According to PBEsol on HSE06 geometries, F in an interstitial position complexed with F in an interstitial position in cubic indium sesquioxide (charge -1, spin 1/2, about C1 symmetry, nucleus: In with 6 O at 2.07 to 2.21 Å, 2.13 Å from the atom with the most spin) (remark: the isotropic part lacks core polarization) has a Fermi contact hyperfine parameter a of ¹¹⁵In of -101 MHz and a b(¹¹⁵In) (A∥ = a + 2b) of -1.90 MHz.